DFT results

rev-vdW-DF2//r²SCAN+rVV10 predicts that the reaction O-Si(OEt)3* + H2O → O-Si(OH)(OEt)2* + EtOH (co-reactant's ligand exchange; following O-H* + Si(OEt)4 → O-Si(OEt)3* + EtOH; the grafted Si is bonded to one O of the surface) on α-Al2O3(0001) bearing 15.3 bridging OH per nm² (hydroxylated) (periodic cell with a 1.37 nm² cross section) (remark: not checked against measurements) has an initial-state adsorption energy ΔE_ads (negative if energetically favourable) of -0.59 eV, a final-state energy with the by-product desorbed, referenced to the isolated reactants of 0.07 eV, an energy of the adsorbed products relative to the separated reactants, prior to desorption of -0.48 eV and a desorption energy of the gaseous byproduct of 0.55 eV.
rev-vdW-DF2//r²SCAN+rVV10 gives the etch step (*N)2(*NH)SiH + H2O(g) → (*N)2SiH(OH)···*NH2 (H2O adding across the Si-N back bond (to *NH)) on β-Si3N4(0001) with 6.0 × 10¹⁴ NH2/cm² and 6.0 × 10¹⁴ NH/cm² (periodic slab with a lateral area of 1.50 nm²) (remark: not checked against measurements) a binding energy of the reactant to the surface (negative if bound) of -0.55 eV.